When Zr3Se2S (space group P-62m) is calculated with r²SCAN+rVV10, the formation energy is -1.69 eV per atom. We ran DD-r²SCANH with spin-orbit coupling on GaO (gallium(II) oxide) (space group Pnnm) and found that its excess of the least direct gap over the band gap by DD-r2SCANH is 0.00 eV. When CrSi12As6 (space group R-3) is calculated with r2SCAN, the volume is 22.0 Å³ per atom. We ran r2SCAN on the (103) surface of ThZr5Ge2O16 (space group P-42m) and found that its surface energy is 1.46 J/m².